{"formula": "otherwise H-covered Si(001)-2×1 with unrebonded SB steps", "case": "reaction SiH2CH3* + H* → SiH2* + CH4(g) (elimination from an adsorbed fragment; the group's CH3 leaves with the other site's H) at two neighbouring atoms of a step's edge (Si-SiH2CH3 and Si-H), 4.73 nm² cell", "xc": "HSE06-D3(BJ)//r²SCAN+rVV10", "remark": "not checked against measurements", "ΔE‡ [eV]": 2.85}